Calculated properties

crystal  space group  system  functional  remark  result
TaRu3  Pm-3m  -  SCAN  -  density of states within about 0.2 eV of the Fermi energy 1.091 states/eV per atom; ⟨vF⟩ 4.854 10⁵ m/s
NbWO5  I4mm  -  vdW-DF  -  density of states within about 0.2 eV of the Fermi energy 0.293 states/eV per atom
HgAl5  P2/m  -  PBE+D3(BJ)  doubtful: the k-mesh, or the interpolation on it, may be too coarse  density of states within about 0.2 eV of the Fermi energy 0.385 states/eV per atom
LuCoGa5  P4/mmm  -2% uniaxial strain parallel to [001]  LDA  -  density of states within about 0.2 eV of the Fermi energy 0.266 states/eV per atom; ΔE vs. the undeformed cell 3.487 meV/atom; uniaxial stress σ (positive in tension) -3.532 GPa
L12 ScGa3  -  -  r²SCAN  -  density of states within about 0.2 eV of the Fermi energy 0.417 states/eV per atom
CoCu  P-6m2  -  LDA  -  density of states within about 0.2 eV of the Fermi energy 1.032 states/eV per atom; ⟨vF⟩ 3.151 10⁵ m/s; spin polarisation near the Fermi level -67.91 %; largest single-site spin moment (m_max) 1.546 μ_B
GeSiCSn  Cm  P = 10 GPa  PBEsol  -  density of states within about 0.2 eV of the Fermi energy 0.319 states/eV per atom
LaAu  Cmcm  +0.5% (001) biaxial strain  MS2  -  density of states within about 0.2 eV of the Fermi energy 0.728 states/eV per atom; ⟨vF⟩ 4.430 10⁵ m/s